Compound	System	Method	Remark	Result
Mo-doped Zn₂SnO₄ (P₄₁₂₂), 6.25% Mo_Zn, 1.5×10²¹ cm⁻³	periodic array of neutral dopants, site beside 6 O, at the undoped r2SCAN lattice, no spin-orbit coupling	r²SCAN	not checked against measurements	energy shift on doping of the lowest component of the split valence band maximum in the majority-spin channel -0.450 eV; spectral weight (SW) of the lowest-energy majority-spin level arising from VBM splitting 10 %; dopant-induced shift ΔE of the second-lowest sublevel of the majority-spin valence-band edge -0.090 eV; spectral weight of the second-lowest VBM-derived level (majority spin) 43 %; shift on doping of the third-lowest level into which the valence band edge splits, majority spin 0.011 eV; spectral weight of the third-lowest level into which the valence band edge splits, majority spin 28 %
Zn2SnO4 (P4122) with Sb on 12.5% of the Sn sites (1.5×10²¹ cm⁻³)	periodic array of neutral dopants, at the undoped r2SCAN lattice, no spin-orbit coupling	HSE06 on r²SCAN geometries	not checked against measurements	doping-induced shift of the lowest sublevel of the split valence band edge -0.180 eV; spectral weight carried by the lowest component of the split valence band maximum 21 %; ΔE on doping of the 2nd-lowest split VBM level -0.042 eV; spectral weight of the second-lowest sublevel of the split valence band edge 49 %; energy shift with doping of the third-lowest level split from the valence band edge 0.014 eV; SW of the third-lowest valence-band-edge sublevel 26 %
2H-MoSe₂:P (P63/mmc, [P] = 3.2×10²⁰ cm⁻³, 1% of Se sites)	bulk layered crystal, periodic array of neutral dopants, at the undoped r2SCAN+rVV10 lattice, no spin-orbit coupling	r²SCAN on r²SCAN+rVV10 geometries	not checked against measurements	doping-induced shift of the lowest sublevel of the split valence band edge -0.380 eV; spectral weight carried by the lowest component of the split valence band maximum 8 %; ΔE on doping of the 2nd-lowest split VBM level 0.064 eV; spectral weight of the second-lowest sublevel of the split valence band edge 91 %
bulk SiGe (F-43m) in which 1.56% of the germanium sites are occupied by oxygen (impurity density 3.7×10²⁰ cm⁻³)	ordered alloy, periodic array of neutral dopants, at the undoped r2SCAN lattice, site symmetry mm2, no spin-orbit coupling	TASK on r²SCAN geometries	not checked against measurements	doping-induced shift of the lowest sublevel of the split valence band edge -0.097 eV; spectral weight carried by the lowest component of the split valence band maximum 56 %; ΔE on doping of the 2nd-lowest split VBM level 0.014 eV; spectral weight of the second-lowest sublevel of the split valence band edge 32 %; energy shift with doping of the third-lowest level split from the valence band edge 0.764 eV; SW of the third-lowest valence-band-edge sublevel 8 %